Computed values

formula & space group & functional & site moments (Al) [μB] \\
\hline
Ta$_{4}$Mn$_{5}$Al & P4/mmm & DFT (r2SCAN) & -0.11 \\